With GGA-PBEsol, we obtain for hcp-Ru STGB (11-23)[1-100] with Mg solute (A = 0.83 nm² per solute) (remark: the same calculation in r2SCAN missed its lab check) a solute segregation energy to the lowest-energy site from a substitutional site in bulk Ru (negative if bound) of -1.33 eV.